First-principles data

Formula & Symmetry & System & Theory & Remark & Result \\
\hline
monoclinic HfNb3C4 & C2/m & - & r2SCAN & - & E_f -0.76 eV per atom \\
tetragonal Pd9ZnSb2 & P4/mmm & - & HSE06, intrinsic part, bands filled at 300 K & - & HSE06 SHC 254 ħ/e S/cm; SHC for spin along the spin-current direction (HSE06) 49 ħ/e S/cm \\
HgAu3I3 & C2/m & - & a photodiode's simulation (drift-diffusion, with HSE06's gap and AMSET on r2SCAN's bands) & - & bandwidth (BW) as a photodiode 0.67 GHz; bandwidth-efficiency product 0.67 GHz; saturation current density J_sat 31.1 A/cm²; QE at 355 nm 100 % \\
rhombohedral Zr3Fe8Sn & R3m & - & r2SCAN & - & maximum magnetic moment on an individual atom 2.59 Bohr magnetons; saturation magnetization 1.05 T; magnitude of the spin polarization at the Fermi level 21 %; energy change from FM to the most stable non-FM ordering 34 meV per magnetic atom \\
triclinic Ge4SeS3 & P-1 & - & r2SCAN+rVV10 & - & E_f -0.26 eV per atom \\
orthorhombic ScAl3N4 & Pmn21 & - & r2SCAN & - & density 3.35 g/cm^3; energy above the lowest-energy combination of other phases 112 meV atom⁻¹; cohesion energy 5.90 eV per atom \\
tetragonal Zr5Se4 & I4/m & - & r2SCAN & - & vF (rms) 2.71 10⁵ m/s; intraband plasma frequency for a-axis polarisation 2.43 eV; plasma frequency for light polarized along b 2.43 eV; plasma frequency ωp along c 2.43 eV \\
triclinic Li4V3OF11 & P1 & - & r2SCAN+U & - & phonon mean free path at 50% cumulative lattice thermal conductivity at room temperature (BTE, r2SCAN+U) 13.7 nm; r2SCAN+U BTE 4ph share of heat-carrying phonon scattering at room temperature 16.0 %; fraction of bulk lattice thermal conductivity retained at a grain size of 50 nm (300 K, r2SCAN+U) 83.1 % \\
Cu2HgSnSeS3 & Cm & temperature: 300, mass of: Hg, mass: 112.4 & Boltzmann equation in r2SCAN, with Hg's mass set to 112.4 & without scattering by electrons & r2SCAN lattice thermal conductivity κ_lat in the b direction at room temperature from the Boltzmann transport equation with one element's mass altered 2.80 W/(m·K); phonon thermal conductivity in the c direction at room temperature from the BTE with r2SCAN force constants and one element assigned a different mass 2.30 W/(m·K) \\
ScVO2(SeO3)2 & P21/c & - & Boltzmann equation in r2SCAN & - & coherence fraction κC/(κP + κC) at room temperature from r2SCAN BTE calculations 30.82 %; highest-to-lowest directional ratio of lattice thermal conductivity κl at room temperature obtained by solving the BTE with r2SCAN force constants 1.47; worst-direction phonon thermal conductivity kph at room temperature (Boltzmann transport, r2SCAN) 1.23 W/(m·K); mean relative phonon linewidth at room temperature (BTE, r2SCAN) 3.19 %; directionally averaged lattice thermal conductivity κL at room temperature from the r2SCAN phonon BTE 1.45 W/(m·K) \\
monoclinic Y5Mo2O12 & C2 & - & Boltzmann equation in r2SCAN+U & without scattering by spins & ratio of κph along the most conductive direction to that along the least conductive (300 K, Boltzmann equation, r²SCAN+U) 1.29; r2SCAN+U BTE phonon thermal conductivity κph in the direction of poorest heat conduction at room temperature 1.74 W/(m·K); average lattice thermal conductivity at room temperature (r2SCAN+U) 1.96 W/(m·K) \\
orthorhombic Mg4TeSe3 & Pmn21 & (010) surface & r2SCAN & - & IP 6.11 eV \\